Simulation summary

K3Bi3PuS8 in R-3m, No. 166 | r²SCAN+rVV10 | magnitude of the Bi quadrupole coupling constant 52.1 MHz | highest zero-field quadrupole resonance frequency of the Bi nuclei 8.02 MHz
Hf2VIr3 in R-3m | DFT (r2SCAN) | magnitude of the V quadrupole coupling constant 4.05 MHz | highest zero-field quadrupole resonance frequency of the V nuclei 0.868 MHz
Na2BiIO6 in P21/c, No. 14 | DFT (r2SCAN) | magnitude of the Bi quadrupole coupling constant 60.1 MHz | highest zero-field quadrupole resonance frequency of the Bi nuclei 9.63 MHz | principal component of the electric field gradient at the iodine site 0.93 ×10²¹ V/m² | electric field gradient asymmetry η at the iodine nucleus 0.77 | magnitude of the I quadrupole coupling constant 15.5 MHz | highest zero-field quadrupole resonance frequency of the I nuclei 4.25 MHz
Gd3BiRu4O14 in R-3m, No. 166 | DFT (r2SCAN) | magnitude of the Bi quadrupole coupling constant 116 MHz | highest zero-field quadrupole resonance frequency of the Bi nuclei 18.6 MHz
Ag3TeS3I in R3m, No. 160 | r²SCAN+rVV10 | magnitude of the S quadrupole coupling constant 31.4 MHz | highest zero-field quadrupole resonance frequency of the S nuclei 16.6 MHz | principal component of the electric field gradient at the iodine site -17.6 ×10²¹ V/m² | electric field gradient asymmetry η at the iodine nucleus 0.00 | magnitude of the I quadrupole coupling constant 293 MHz | highest zero-field quadrupole resonance frequency of the I nuclei 87.9 MHz
Sc2HfCo9 in R-3m, No. 166 | DFT (r2SCAN) | magnitude of the Hf quadrupole coupling constant 1752 MHz | highest zero-field quadrupole resonance frequency of the Hf nuclei 375 MHz
NiPtCuSn in Pmmm | DFT (r2SCAN) | magnitude of the Cu quadrupole coupling constant 26.4 MHz | highest zero-field quadrupole resonance frequency of the Cu nuclei 13.5 MHz | principal component of the electric field gradient at the tin site -4.72 ×10²¹ V/m² | electric field gradient asymmetry η at the tin nucleus 0.11
SrRu2Ge3 in Cmcm, No. 63 | DFT (r2SCAN) | magnitude of the Ru quadrupole coupling constant 55.6 MHz | highest zero-field quadrupole resonance frequency of the Ru nuclei 15.3 MHz
KNbH2Cl8 in P-1 | r²SCAN+rVV10 | magnitude of the Nb quadrupole coupling constant 24.5 MHz | highest zero-field quadrupole resonance frequency of the Nb nuclei 4.01 MHz | principal component of the electric field gradient at the hydrogen site 2.22 ×10²¹ V/m² | electric field gradient asymmetry η at the hydrogen nucleus 0.02 | magnitude of the H quadrupole coupling constant 0.153 MHz | highest zero-field quadrupole resonance frequency of the H nuclei 0.116 MHz
ordered Sr0.5Ca0.5Ag in Pmma, No. 51 | DFT (r2SCAN) | magnitude of the Ca quadrupole coupling constant 0.758 MHz | highest zero-field quadrupole resonance frequency of the Ca nuclei 0.157 MHz
LaMg2Ag4 in I4/mmm, No. 139 | DFT (r2SCAN) | magnitude of the Mg quadrupole coupling constant 0.497 MHz | highest zero-field quadrupole resonance frequency of the Mg nuclei 0.149 MHz | principal component of the electric field gradient at the silver site 5.88 ×10²¹ V/m² | electric field gradient asymmetry η at the silver nucleus 0.29
ordered Mg0.5Zn0.5O in R-3m, No. 166 | DFT (r2SCAN) | magnitude of the Zn quadrupole coupling constant 68.1 MHz | highest zero-field quadrupole resonance frequency of the Zn nuclei 20.4 MHz | principal component of the electric field gradient at the oxygen site 7.93 ×10²¹ V/m² | electric field gradient asymmetry η at the oxygen nucleus 0.00 | magnitude of the O quadrupole coupling constant 4.91 MHz | highest zero-field quadrupole resonance frequency of the O nuclei 1.47 MHz
C4H6N11NaO2 in C2/c, No. 15 | r²SCAN+rVV10 | magnitude of the O quadrupole coupling constant 8.61 MHz | highest zero-field quadrupole resonance frequency of the O nuclei 2.35 MHz
Sc2MgAu4Sn in R-3m, No. 166 | DFT (r2SCAN) | magnitude of the Mg quadrupole coupling constant 2.05 MHz | highest zero-field quadrupole resonance frequency of the Mg nuclei 0.614 MHz | principal component of the electric field gradient at the tin site 3.22 ×10²¹ V/m² | electric field gradient asymmetry η at the tin nucleus 0.00
Fe2CoAl in Pmmm, No. 47 | DFT (r2SCAN) | magnitude of the Al quadrupole coupling constant 2.82 MHz | highest zero-field quadrupole resonance frequency of the Al nuclei 0.844 MHz
Hf3RuCu2 in P4/mmm, No. 123 | DFT (r2SCAN) | magnitude of the Cu quadrupole coupling constant 6.39 MHz | highest zero-field quadrupole resonance frequency of the Cu nuclei 3.19 MHz